| Crystal | Symmetry | Case | Functional | Remark | Result |
|---|---|---|---|---|---|
| NaSr2Ti3ON5 | P4/nmm | - | r2SCAN | - | formation energy from the elements -1.76 eV per atom |
| orthorhombic Se4 Sn2 Zr1 | Pnma | - | rev-vdW-DF2 | - | ρ 5.71 g/cm3; energy relative to the most stable decomposition products 34 meV per atom |
| monoclinic As1 S23 Ta8 W4 | Cm | - | r2SCAN | - | ρ 6.94 g/cm3; energy relative to the most stable decomposition products 39 meV per atom; energy of cohesion 5.67 eV per atom; D(EF) 0.29 per eV per atom |
| cubic Fe3 Ni1 Zr2 | P4̄3m | - | r2SCAN | - | average formation energy E_f for a vacancy set 2.19 eV |
| rhombohedral Al6 Mg1 Ni1 O32 V8 | R3 | - | r2SCAN+rVV10 | - | ρ 3.42 g/cm3; energy relative to the most stable decomposition products 128 meV per atom; energy of cohesion 5.94 eV per atom |
| monoclinic Ag2 Ge1 Hg1 S2 Se2 | C2 | H interstitial defect | a hydrogen-like model (on r2SCAN+rVV10's band mass) | a hydrogen-like estimate | depth of the defect's deepest level from the nearer band edge 0.01 eV; donor ionisation energy (EC − ED) 0.01 eV |
| monoclinic Nb4 O23 Sr13 | C2 | - | r2SCAN | - | cell volume per atom 15.4 Å³ per atom |
| hexagonal Ba1 Co1 O9 Si3 | P6̄c2 | - | r2SCAN | - | formation energy from the elements -2.62 eV per atom |
| cubic As1 B1 O3 | P2₁3 | - | r2SCAN | - | modulus of elasticity in shear 4 GPa; modulus of elasticity 11 GPa |
| rhombohedral H2 Hf2 N2 O1 | R3̄m | - | r2SCAN+D4 | - | formation energy from the elements -1.43 eV per atom |
| trigonal C12 Ge2 La3 (0001) | P3̄m1 | - | r2SCAN+D4 | - | vacuum work function 3.54 eV |
| tetragonal Au1 Li4 | I4/m | - | r2SCAN+rVV10 | - | modulus of elasticity in shear 12 GPa; modulus of elasticity 32 GPa |
| hexagonal Ga1 Ni3 Te2 (0001) | P6₃/mmc | - | RPBE | - | COOH adsorption energy using the revised PBE functional of Hammer, Hansen and Nørskov -0.63 eV; HCOO adsorption energy using the revised PBE functional of Hammer, Hansen and Nørskov -0.92 eV; RPBE adsorption energy difference (COOH minus HCOO) 0.29 eV |
| Ir2In3 | P-3m1 | - | r2SCAN+rVV10 | - | formation energy from the elements -0.22 eV per atom |
| Tl3CaHgTa3O14 | R-3m | - | r2SCAN | - | electronic part of the relative permittivity at the r²SCAN level 6.04 |
| hexagonal Sn2 Ti1 (112̄1) | P6₂22 | - | r2SCAN | - | γ_surf 0.95 J/m² |
| Ti3Ru6AlSi2 | C2/m | - | r2SCAN | - | bulk modulus K 252 GPa |
| tetragonal Al1 Mg1 Pt2 | P4/mmm | - | r2SCAN | - | cell volume per atom 14.8 Å³ per atom |
| orthorhombic Fe2 In1 Tc1 | Cmcm | - | r2SCAN | - | formation energy from the elements 0.01 eV per atom |
| CaTa2O4 | Pmm2 | - | r2SCAN | - | ρ 8.84 g/cm3; energy relative to the most stable decomposition products 41 meV per atom; energy of cohesion 7.06 eV per atom |
| orthorhombic Ba3 O9 Ru2 | Cmcm | - | r2SCAN | - | modulus of elasticity in shear 18 GPa; modulus of elasticity 49 GPa |
| RbV7O16 | P1 | - | r2SCAN | - | ρ 3.40 g/cm3; energy relative to the most stable decomposition products 53 meV per atom; energy of cohesion 5.82 eV per atom; D(EF) 0.23 per eV per atom |
| orthorhombic B1 Fe1 Mn1 (111) | Fmmm | - | r2SCAN | - | vacuum work function 3.77 eV |
| rhombohedral Al1 Mg12 Se16 Zn3 | R3m | - | r2SCAN | - | bulk modulus K 50 GPa |
| hexagonal Mn1 Pd3 (202̄1) | P6₃/mmc | - | r2SCAN | - | γ_surf 1.57 J/m² |
| monoclinic C4 Sr3 Te1 | C2/m | - | r2SCAN | - | calculated band-gap energy 1.21 eV |
| triclinic In5 O18 Sc3 Sn2 Zn2 | P1̄ | - | r2SCAN | - | ρ 6.03 g/cm3; energy relative to the most stable decomposition products 58 meV per atom; energy of cohesion 5.09 eV per atom |
| rhombohedral ordered Sn₀.₅Ge₀.₅Te₀.₅S₀.₅ | R3m | - | r2SCAN | - | cell volume per atom 27.1 Å³ per atom |
| trigonal Co2 H3 O7 Tc1 | P3̄ | - | r2SCAN+U+rVV10 | - | calculated band-gap energy 1.62 eV |
| B20 FeGe | P213 | (100) surface | r2SCAN | - | vacuum work function 4.49 eV |
| NiAuPb3 | P21/m | - | r2SCAN | - | net magnetization 0.00 Bohr magnetons per atom |
| monoclinic Ir2 Pt2 Rh1 V1 | C2/m | - | r2SCAN | - | cell volume per atom 14.2 Å³ per atom |